Computed values

Task: estimate the vdW-DF3-opt2 result for GaGeSe [R-3m, no. 166].
Answer: magnetization M 0.00 μB per atom

Task: estimate the r2SCAN+rVV10 result for a (0001)-oriented surface of InGeS3 [R-3, no. 148].
Answer: VBM depth below vacuum 6.45 eV

Task: estimate the strained cells' stresses (r2SCAN+rVV10) result for Ga4GeSb2Te [I-4, no. 82] (temperature: 600, bands: hse06, carriers: holes, doping: 19).
Answer: P-wave modulus M as provided to AMSET 101 GPa

Q: What does r2SCAN with independent particles and HSE06's gap, where absorption reaches 1 per μm give for SrGeTeO6 [P312] (remark: by direct transitions alone, 0.40 eV above the indirect gap)?
A: The E(α = 1 μm⁻¹) is 5.65 eV.